DFT results

## Zn₂SrBaO₂Te₂ (P3m1), mobile holes (h⁺)
HSE06 with spin–orbit coupling results
S at carrier concentration 1e+18 cm⁻³ and T = 900 K: 572 uV/K
S at carrier concentration 1e+19 cm⁻³ and T = 900 K: 375 uV/K
S at carrier concentration 1e+20 cm⁻³ and T = 900 K: 187 uV/K
S at carrier concentration 1e+21 cm⁻³ and T = 900 K: 65 uV/K

## Sr(OH)Cl·4H₂O (P-1), electrons in the conduction band
r2SCAN with spin–orbit coupling results
S at carrier concentration 1e+18 cm⁻³ and T = 900 K: -552 uV/K
S at carrier concentration 1e+19 cm⁻³ and T = 900 K: -355 uV/K
S at carrier concentration 1e+20 cm⁻³ and T = 900 K: -170 uV/K

## Sr₂BN₂F (Pnma), electrons in the conduction band
HSE06 with spin–orbit coupling results
S at carrier concentration 1e+18 cm⁻³ and T = 900 K: -542 uV/K
S at carrier concentration 1e+19 cm⁻³ and T = 900 K: -345 uV/K
S at carrier concentration 1e+20 cm⁻³ and T = 900 K: -167 uV/K

## half-Heusler RhHfSb (F-43m), mobile holes (h⁺)
HSE06 with spin–orbit coupling results
S at carrier concentration 1e+18 cm⁻³ and T = 900 K: 677 uV/K
S at carrier concentration 1e+19 cm⁻³ and T = 900 K: 480 uV/K
S at carrier concentration 1e+20 cm⁻³ and T = 900 K: 285 uV/K
S at carrier concentration 1e+21 cm⁻³ and T = 900 K: 116 uV/K